Simulation summary

Compound; Space group; System; Functional; Computed band gap [eV]
lanthanum sulfide iodide (LaSI); P2₁/c; -; DFT-HSE06; 3.16
B7 K2 Mg1 P9; P1; -; r2SCAN+rVV10; 1.31
orthorhombic zinc tin nitride; Pna2₁; -; DFT-HSE06; 1.41
As1 Br1 Sr1; Pnma; -; DFT-PBE; 0.52
NaAgBr₂ (sodium silver bromide); P4/mmm; -; DFT-r2SCAN; 1.62
SrLuCuTe₃ (strontium lutetium copper telluride); Cmcm; -; DFT-HSE06; 1.29
La₂OsI₂ (lanthanum osmium iodide); P3̄m1; -; DFT-PBE; 0.36
Al2 Be1 Sb2 Te1; Imm2; -; HSEsol; 1.72
MgCoGe₂ (magnesium cobalt germanide); Cmcm; -; DFT-r2SCAN; 0.00
ThTiO₄ (thorium titanium oxide); I4₁/amd; -; DFT-HSE06; 5.51
Bi2 F6 I1 Rb1; Imm2; -; DD-r2SCANH with spin-orbit coupling; 4.56
sodium manganese dioxide (NaMnO₂); Cmc2₁; -; r2SCAN+U+rVV10; 2.06
Cr₂MnSi₆ (chromium manganese silicide); Immm; -; DFT-PBE; 0.00
Cs₂ThPaF₁₁ (cesium thorium protactinium fluoride); Cm; NSP calculation; DFT-r2SCAN; 4.65
Sc₂PtSn intermetallic; Pnma; -; DFT-r2SCAN; 0.00
F2 O2 Rb2 Sn1; I4/mmm; -; DD-r2SCANH with spin-orbit coupling; 4.88
ThI2Br2; I-4; -; r2SCAN+rVV10; 2.70
sodium bismuth fluoride (NaBiF₄); Pmmn; -; DFT-HSE06; 5.81
Li3AlTiO5; Pna21; start: r²SCAN; GW (G₀W₀@r2SCAN); 7.92
HfCoH6; C2/m; -; DFT-r2SCAN; 0.06
basic mercuric sulfate (Hg₃O₂(SO₄)); P1̄; -; r2SCAN+rVV10; 0.99
NaB4F13; P1; -; DFT-HSE06; 10.54
Rb₂AgAuCl₆ (rubidium silver gold chloride); I4/mmm; -; HSEsol; 1.34
RbMnF₄ (rubidium manganese fluoride); P2₁/c; -; DFT-PBE; 1.46